{"compound": "film of Ti2AlN(0001) on triclinic HfZrO4(001) [baddeleyite (001)]", "method": "r²SCAN+rVV10", "remark": "this method failed a lab check: work of separation", "ideal work of separation [J m⁻²]": 2.95}
{"compound": "film of MgO(100) on RuAs2(101)", "method": "r²SCAN+rVV10", "ideal work of separation [J m⁻²]": 0.53, "shortest nearest-neighbor distance across the interface [Å]": 2.76, "interface dipole [eV]": -0.91}